Computed values

4H-SiC (space group P63mc), W on Si's site, 4H polytype, charge -1, spin 3/2, on the hexagonal site of Si, about C3v symmetry, nucleus: Si with 4 C at 1.85 to 1.90 Å, 3.05 Å from the atom with the most spin, mean of 3 alike
functional: r²SCAN on HSE06 geometries
remark: the isotropic part lacks core polarization
isotropic ²⁹Si hyperfine coupling a: -24.9 MHz
axial ²⁹Si hyperfine coupling b (A∥ = a + 2b): 0.68 MHz

alpha-quartz SiO2 (space group P3221, No. 154), pair made of a substitutional P impurity at the Si site and a F interstitial defect, charge +1, spin 1/2, about C1 symmetry, nucleus: Si with 4 O at 1.59 to 1.68 Å, 1.68 Å from the atom with the most spin
functional: DFT-HSE06
remark: HSE06, which gave the structure, may spread the hole too far; the isotropic part lacks core polarization
isotropic ²⁹Si hyperfine coupling a: 25.1 MHz
axial ²⁹Si hyperfine coupling b (A∥ = a + 2b): -1.05 MHz